DFT results

Crystal; Space group; Functional; Remark; Result
NaCl-type LaP; -; r²SCAN; -; "Poisson's ratio (Hill) 0.241; aggregate compressional wave velocity V_P 5.258 km/s; polycrystalline transverse sound velocity 3.072 km/s; Debye temperature from elastic constants 334.4 K"
Al4 Sc1 Y1; F-43m, No. 216; PBEsol; -; "Poisson's ratio (Hill) 0.197; aggregate compressional wave velocity V_P 7.059 km/s; polycrystalline transverse sound velocity 4.337 km/s; Debye temperature from elastic constants 535.6 K"
Si1 W1; P2_13, No. 198; PBEsol; -; "Poisson's ratio (Hill) 0.259; aggregate compressional wave velocity V_P 6.000 km/s; polycrystalline transverse sound velocity 3.424 km/s; Debye temperature from elastic constants 467.3 K"
Au3 Hf1 S4; P-43m, No. 215; vdW-DF2; -; "Poisson's ratio (Hill) 0.358; aggregate compressional wave velocity V_P 2.371 km/s; polycrystalline transverse sound velocity 1.114 km/s; Debye temperature from elastic constants 119.2 K"
pyrite-type MgSe2; Pa-3; LDA; -; "Poisson's ratio (Hill) 0.270; aggregate compressional wave velocity V_P 4.667 km/s; polycrystalline transverse sound velocity 2.618 km/s; Debye temperature from elastic constants 312.2 K"
Co1 La3 Sn1; Pm-3m, No. 221; LDA; -; "Poisson's ratio (Hill) 0.284; aggregate compressional wave velocity V_P 3.691 km/s; polycrystalline transverse sound velocity 2.027 km/s; Debye temperature from elastic constants 221.3 K"
Al4 Cu1 Ni1 Rh6; I4/mmm, No. 139; PBEsol; -; "Poisson's ratio (Hill) 0.297; aggregate compressional wave velocity V_P 6.227 km/s; polycrystalline transverse sound velocity 3.343 km/s; Debye temperature from elastic constants 474.2 K"
Pt1 Ru1 Zn1 Zr1; Pmmm, No. 47; PBEsol; -; "Poisson's ratio (Hill) 0.327; aggregate compressional wave velocity V_P 5.004 km/s; polycrystalline transverse sound velocity 2.538 km/s; Debye temperature from elastic constants 341.2 K"
RhCu7; Fm-3m; PBEsol; -; "Poisson's ratio (Hill) 0.355; aggregate compressional wave velocity V_P 5.164 km/s; polycrystalline transverse sound velocity 2.445 km/s; Debye temperature from elastic constants 361.0 K"
BaRaCaSO6; F-43m; vdW-DF2; -; "Poisson's ratio (Hill) 0.252; aggregate compressional wave velocity V_P 5.565 km/s; polycrystalline transverse sound velocity 3.207 km/s; Debye temperature from elastic constants 436.1 K"
C1 Sc3 Si1; Pm-3m, No. 221; PBEsol; -; "Poisson's ratio (Hill) 0.184; aggregate compressional wave velocity V_P 8.327 km/s; polycrystalline transverse sound velocity 5.183 km/s; Debye temperature from elastic constants 663.2 K"
LiVS3; Cm; PBEsol; doubtful: two programs disagree under PBEsol; "Poisson's ratio (Hill) 0.388; polycrystalline transverse sound velocity 1.401 km/s; Debye temperature from elastic constants 170.6 K"
Ba2 Ga1 Si1; Amm2, No. 38; PBEsol; -; "Poisson's ratio (Hill) 0.254; aggregate compressional wave velocity V_P 3.184 km/s; polycrystalline transverse sound velocity 1.828 km/s; Debye temperature from elastic constants 190.7 K"
As1 Ir1 Li1 Sc1; F-43m, No. 216; PBEsol; -; "Poisson's ratio (Hill) 0.315; aggregate compressional wave velocity V_P 4.787 km/s; polycrystalline transverse sound velocity 2.490 km/s; Debye temperature from elastic constants 339.0 K"
Co2NiFe3; C2/m; PBEsol; -; "Poisson's ratio (Hill) 0.357; aggregate compressional wave velocity V_P 5.824 km/s; polycrystalline transverse sound velocity 2.747 km/s; Debye temperature from elastic constants 414.7 K"
Co1 Cr1 Si1 Ti1; F-43m, No. 216; r²SCAN; doubtful; "Poisson's ratio (Hill) 0.354; aggregate compressional wave velocity V_P 6.261 km/s; polycrystalline transverse sound velocity 2.978 km/s; Debye temperature from elastic constants 424.5 K"